Simulation summary

crystal & system & theory & remark & result \\
\hline
(V_N + H) near the interface of polar-oriented GaN with overlying Si$_{3}$N$_{4}$ & Si$_{3}$N$_{4}$/GaN interface #2 (N-polar, (000$\bar{1}$)), 1.4 Å on the amorphous Si$_{3}$N$_{4}$ side & HISS & one site in one model; the passivant doesn't stay bonded at the defect; its depth differs with its charge; not checked against measurements & passivation energy referenced to molecular H$_{2}$ (negative = exothermic, E$_{F}$ at mid-gap of GaN) -2.06 eV \\
missing oxygen atom with 2 added hydrogen atoms near the monolayer-WSe$_{2}$/amorphous-Al$_{2}$O$_{3}$ interface & 1.7 Å into the a-Al$_{2}$O$_{3}$ from interface 1 & r²SCAN+rVV10 & one site in one model; not checked against measurements & reaction energy for passivation exchanging atoms with gas-phase H$_{2}$, Fermi level at mid-gap of monolayer WSe$_{2}$, exothermic negative -0.53 eV \\
C vacancy with added H near the interface of nitrided SiO2 on the polar faces of 4H-SiC & 3.8 Å from interface 1 into the 4H-SiC, Si-face (0001) 4H-SiC in contact with nitrided SiO$_{2}$ & HISS & one site in one model; not checked against measurements & energy of the passivation reaction with atoms taken from or returned to H$_{2}$ molecules, for a Fermi level in the middle of the 4H-SiC band gap (negative when exothermic) -0.34 eV \\
Zn on Ga's site with added H near the interface of Al2O3 on cation-terminated In0.5Ga0.5As(001) & 3.4 Å into the In0.5Ga0.5As from interface 1, the upper cation-terminated (001) face of In0.5Ga0.5As against Al2O3 & HISS & one site in one model; not checked against measurements & passivation energy referenced to molecular H$_{2}$ (negative = exothermic, E$_{F}$ at mid-gap of In$_{0.5}$Ga$_{0.5}$As) 0.12 eV \\